Calculated properties

[DFT (r2SCAN)] Hf₂PdPt₉ [P4/mmm], neutral C in an interstitial position (Cᵢ), 24-atom cell, from the pure elements (remark: doubtful): formation energy = 1.05 eV
[DFT (r2SCAN)] Nb₂VW [P4/mmm], neutral vacancy on the Nb sublattice (v_Nb), 32-atom cell, from the pure elements (remark: not the ground state; doubtful): formation energy = 4.04 eV
[DFT-PBEsol] Cu₃Ga₄PdY₂ [P4̄m2], neutral vacancy on the Y sublattice (VY), 30-atom cell, from the pure elements: formation energy = 4.08 eV
[PET-OMat-S (machine-learned potential)] GeNi₂PY [I4mm], neutral P self-interstitial (Pᵢ), 25-atom cell, from the pure elements: formation energy = 2.69 eV
[DFT-PBEsol] Al₆As₂P₃Sb [Cm], neutral As antisite on the P site (AsP) (site 1 of 3), 36-atom cell, from the pure elements: formation energy = 0.21 eV
[r²SCAN+SOC] Ga₉SrZn₃ [P1̄], neutral H in an interstitial position (Hᵢ), 26-atom cell, from the pure elements (remark: doubtful: it includes the strain energy of another functional's geometry): formation energy = 0.34 eV
[DFT-PBEsol] Al₅AuIrLa [Imm2], neutral Au antisite on the Ir site (AuIr), 32-atom cell, from the pure elements: formation energy = 0.90 eV
[DFT (r2SCAN)] Ag₃AuS₂ [C2/c], neutral O in an interstitial position (Oᵢ), 24-atom cell, from the pure elements: formation energy = -0.12 eV
[DFT (r2SCAN)] AlGa₅P₂Sb₄ [P1], neutral vacancy on the Ga sublattice (VGa) (site 1 of 3), 24-atom cell, from the pure elements: formation energy = 2.73 eV
[MACE-MPA-0 (machine-learned potential)] O₈Pd₃Sb [R3̄m], neutral O self-interstitial (Oᵢ), 24-atom cell, from the pure elements: formation energy = 1.27 eV
[r²SCAN+SOC] RaGaAs [P3m1], neutral Ga vacancy, 27-atom cell, from the pure elements (remark: doubtful: it includes the strain energy of another functional's geometry): formation energy = 0.04 eV
[DFT (r2SCAN)] C15 Ni₂Yb, neutral vacancy on the Ni sublattice (VNi), 24-atom cell, Yb-rich: formation energy = 1.07 eV